{"formula": "rhombohedral Sb(10-11) surface", "case": "film thickness 10.8 Å", "xc": "PBEsol", "remark": "doubtful", "density of states N(E) averaged over approximately E_F ± 0.2 eV [states/eV per atom]": 0.145}
{"formula": "orthorhombic SnSi2", "sg": "Imma, orthorhombic", "xc": "PBE", "remark": "doubtful", "density of states N(E) averaged over approximately E_F ± 0.2 eV [states/eV per atom]": 0.127}
{"formula": "3R-NbS2", "sg": "R3m, rhombohedral", "case": "2D form, 4L", "xc": "r2SCAN+D3(BJ)", "density of states N(E) averaged over approximately E_F ± 0.2 eV [states/eV per atom]": 0.916}
{"formula": "orthorhombic WVO4(010) surface", "sg": "Cmmm, orthorhombic", "case": "film thickness 13.5 Å", "xc": "PBE", "density of states N(E) averaged over approximately E_F ± 0.2 eV [states/eV per atom]": 0.580}
{"formula": "hexagonal ZrTiInN", "sg": "P-6m2, hexagonal", "xc": "PBE", "density of states N(E) averaged over approximately E_F ± 0.2 eV [states/eV per atom]": 0.515, "shear modulus (VRH average) [GPa]": 82.00, "Young's modulus (Voigt–Reuss–Hill average) [GPa]": 204.1, "C11 [GPa]": 239.2, "C12 [GPa]": 69.05, "C13 [GPa]": 88.22}
{"formula": "monoclinic Ti5VC6(010) surface", "sg": "C2/m, monoclinic", "case": "film thickness 13.6 Å", "xc": "PBE", "density of states N(E) averaged over approximately E_F ± 0.2 eV [states/eV per atom]": 0.306}
{"formula": "monoclinic HfZrCN(010) surface", "sg": "P2_1/m, monoclinic", "case": "film thickness 6.5 Å", "xc": "PBEsol", "density of states N(E) averaged over approximately E_F ± 0.2 eV [states/eV per atom]": 0.482}
{"formula": "orthorhombic FeCoB(110) surface", "sg": "Fmmm, orthorhombic", "case": "film thickness 3.6 Å", "xc": "PBE", "density of states N(E) averaged over approximately E_F ± 0.2 eV [states/eV per atom]": 0.803, "spin polarisation of the electronic states near the Fermi level [%]": -46.22, "maximum site-projected spin moment [μB]": 2.566}
{"formula": "tetragonal TiCuAl2(110) surface", "sg": "P4/mmm, tetragonal", "case": "film thickness 6.0 Å", "xc": "PBE", "density of states N(E) averaged over approximately E_F ± 0.2 eV [states/eV per atom]": 0.789}
{"formula": "hexagonal ZrN", "sg": "P6_3/mmc, hexagonal", "xc": "PW91", "density of states N(E) averaged over approximately E_F ± 0.2 eV [states/eV per atom]": 0.254}
{"formula": "Ti3In", "case": "(0001) film, about 7 Å thick", "xc": "r2SCAN+rVV10", "density of states N(E) averaged over approximately E_F ± 0.2 eV [states/eV per atom]": 2.042}
{"formula": "hexagonal Pd6GeSi2(10-10) surface", "sg": "P-62m, hexagonal", "case": "film thickness 22.7 Å", "xc": "r²SCAN", "density of states N(E) averaged over approximately E_F ± 0.2 eV [states/eV per atom]": 0.204}